Calculations on an O atom (bonded to 3 Ga; 3.19 Å from the defect) at an O vacancy holding two H (charge 0; as two H on metals; the missing O was bonded to 3 Ga and 1 Zn; nearest metals Ga at 1.7 Å, Ga at 2.0 Å, Ga at 2.4 Å, Zn at 2.7 Å and Ga at 3.5 Å) in amorphous In-Ga-Zn oxide (In:Ga:Zn = 1:4:1) with r²SCAN (remark: such values missed their lab check; a learned potential made the glass) yield a quadrupole coupling C_Q of ¹⁷O of 5.94 MHz and a field-gradient asymmetry η of 0.18.

With r²SCAN, we obtain for an O atom (bonded to 2 Ga and 1 Zn at 1.84 to 2.03 Å) in a-Ga-Zn-O (cation ratio Ga:Zn = 5:1) (defect-free, melt-quenched sample 8) (remark: such values missed their lab check; a learned potential made the glass) a quadrupole coupling C_Q of ¹⁷O of 5.13 MHz and a field-gradient asymmetry η of 0.34.

With r²SCAN, we obtain for an O atom (bonded to 1 Ga and 2 Zn at 1.84 to 1.98 Å) in amorphous mixed oxide of indium, gallium and zinc in the atomic proportions 1:3:6 (defect-free, melt-quenched sample 8) (remark: such values missed their lab check; a learned potential made the glass; the sign means little, as η is near 1) a quadrupole coupling C_Q of ¹⁷O of -4.45 MHz and a field-gradient asymmetry η of 0.93.

Calculations on an O atom (bonded to 1 In and 3 Zn; 2.73 Å from the defect) at an O vacancy holding two H (charge 0; as two H on metals; the missing O was bonded to 4 Zn; nearest metals Zn at 1.9 Å, Zn at 1.9 Å, Zn at 1.9 Å, Zn at 2.2 Å and Ga at 3.5 Å) in amorphous mixed oxide of indium, gallium and zinc in the atomic proportions 5:1:6 with HSE06 on r2SCAN geometries (remark: such values missed their lab check; a learned potential made the glass; the sign means little, as η is near 1) yield a quadrupole coupling C_Q of ¹⁷O of -2.60 MHz.

Calculations on an O atom (bonded to 4 Zn; 2.38 Å from the defect) at interstitial H (charge -1; as a hydroxyl; nearest metals Zn at 2.2 Å, Zn at 2.4 Å, Zn at 2.4 Å, Zn at 2.4 Å and Zn at 2.8 Å) in a-Ga-Zn-O (cation ratio Ga:Zn = 1:5) with r²SCAN (remark: such values missed their lab check; a learned potential made the glass; it may ionize in a larger cell; metals trap two of the electrons, and in HSE06 such forms are almost never as stable as charge +1; includes a lasting rearrangement of the glass; the sign means little, as η is near 1) yield a quadrupole coupling C_Q of ¹⁷O of -1.29 MHz and a field-gradient asymmetry η of 0.91.

With HSE06 on r2SCAN geometries, we obtain for an O atom (bonded to 1 Ga and 3 Zn at 1.83 to 2.31 Å) in a-Ga-Zn-O (cation ratio Ga:Zn = 1:1) (defect-free, melt-quenched sample 3) (remark: such values missed their lab check; a learned potential made the glass) a quadrupole coupling C_Q of ¹⁷O of -3.79 MHz.

With LAK on r2SCAN geometries, we obtain for an O atom (bonded to 3 In and 1 Zn; 3.96 Å from the defect) at interstitial H (charge +1; as a hydroxyl; nearest metals Zn at 2.4 Å, In at 2.5 Å, Zn at 2.7 Å, In at 2.7 Å and Ga at 3.0 Å) in amorphous mixed oxide of indium, gallium and zinc in the atomic proportions 2:1:3 (remark: such values missed their lab check; a learned potential made the glass; includes a lasting rearrangement of the glass; the sign means little, as η is near 1) a quadrupole coupling C_Q of ¹⁷O of 2.29 MHz.

With r²SCAN, we obtain for an O atom (bonded to 3 In and 1 Zn at 2.13 to 2.17 Å) in amorphous mixed oxide of indium, gallium and zinc in the atomic proportions 3:2:1 (defect-free, melt-quenched sample 3) (remark: such values missed their lab check; a learned potential made the glass) a quadrupole coupling C_Q of ¹⁷O of -2.42 MHz and a field-gradient asymmetry η of 0.60.

With r²SCAN, we obtain for an O atom (bonded to 3 Ga at 1.79 to 1.92 Å) in a-Ga₂O₃ (defect-free, melt-quenched sample 5) (remark: such values missed their lab check; a learned potential made the glass) a quadrupole coupling C_Q of ¹⁷O of 4.52 MHz and a field-gradient asymmetry η of 0.63.

Calculations on an O atom (bonded to 4 Zn; 3.94 Å from the defect) at an O vacancy holding one H (charge +1; as H on metal; the missing O was bonded to 4 Zn; nearest metals Zn at 1.9 Å, Zn at 2.0 Å, Zn at 2.0 Å, Zn at 3.0 Å and Zn at 3.5 Å) in amorphous In-Zn oxide (In:Zn = 1:3) with LAK on r2SCAN geometries (remark: such values missed their lab check; a learned potential made the glass) yield a quadrupole coupling C_Q of ¹⁷O of -1.83 MHz.

With HSE06 on r2SCAN geometries, we obtain for an O atom (bonded to 2 In and 1 Zn; to 2 In and 2 Zn without the defect; 3.05 Å from the defect) at interstitial H (charge -1; as a hydroxyl; nearest metals Zn at 2.5 Å, Zn at 2.5 Å, In at 2.7 Å, Zn at 2.7 Å and Zn at 2.8 Å) in amorphous mixed oxide of indium, gallium and zinc in the atomic proportions 1:1:4 (remark: such values missed their lab check; a learned potential made the glass; metals trap two of the electrons, and in HSE06 such forms are almost never as stable as charge +1; includes a lasting rearrangement of the glass) a quadrupole coupling C_Q of ¹⁷O of 5.22 MHz.

Calculations on an O atom (bonded to 3 In and 1 Zn at 2.08 to 2.17 Å) in amorphous In-Zn oxide (In:Zn = 5:1) (defect-free, quenched sample 4) with r²SCAN (remark: such values missed their lab check; a learned potential made the glass) yield a quadrupole coupling C_Q of ¹⁷O of 2.77 MHz and a field-gradient asymmetry η of 0.72.